1. TaNiBa₄O₈ [Cmmm, #65]: HSE06 calculated band gap 1.75 eV
2. orthorhombic VCaO₃ [Pnma, #62]: SOGGA calculated band gap 0.00 eV